First-principles data

## tetragonal SrNiCoSn₂ in #129, -0.5% biaxial strain parallel to (001)
r2SCAN meta-GGA results
out-of-plane strain ε⊥ for the (001) orientation: 0.666 %